First-principles data

| crystal | symmetry | method | remark | ΔHf [eV atom⁻¹] | experiment |
|---|---|---|---|---|---|
| MnP-type nickel monogermanide | - | GGA-PBE | - | -0.3 | - |
| orthorhombic Ni9Pt2Fe | Cmmm | GGA-PBE | - | -0.1 | - |
| monoclinic ordered Sn0.5Ge0.5BiSbS4 | P2 | r²SCAN | doubtful: it includes the strain energy of another functional's geometry | -0.3 | - |
| hexagonal Nb2VN3 | P-6m2 | SevenNet-0 (machine-learned potential) | - | -0.9 | - |
| orthorhombic ordered Ba0.5Sr0.5HfO3 | Amm2 | SevenNet-0+D3(BJ) (machine-learned potential) | - | -3.5 | - |
| thortveitite-type YPS | - | SevenNet-0 (machine-learned potential) | - | -3.3 | - |
| tetragonal SnTi2Sr3O9 | P4/mmm | r²SCAN | - | -3.2 | - |
| hydrophilite (calcium dichloride) | - | PET-MAD-S 1.6 (machine-learned potential) | - | -2.7 | formation enthalpy -190.6 kcal/mol (291 K) |
| trigonal Sn6CuCo5 | P-3m1 | PET-OMat-S (machine-learned potential) | - | 0.0 | - |
| kotulskite (palladium monotelluride) | - | WC | - | -0.4 | formation enthalpy -9 kcal/mol, or -0.195 eV/atom (298 K) |
| Ta2Te | P4/nmm | DFT-LDA | doubtful: it includes the strain energy of another functional's geometry | -0.2 | - |
| B-diniobium pentoxide | C2/c | GGA-PBE | doubtful: it includes the strain energy of another functional's geometry | -2.6 | Nb2O5 (phase not stated): formation enthalpy -1940 kJ/mol (298 K) |